DFT results

We ran DFT-PBEsol on Sc2InAl2N5 (R3m) and found that its directionally averaged hole effective mass (harmonic mean) is 0.622 m₀.
We ran DFT-PBEsol on PbSnZr2O6 (P4/mmm) (remark: doubtful) and found that its directionally averaged hole effective mass (harmonic mean) is 0.424 m₀.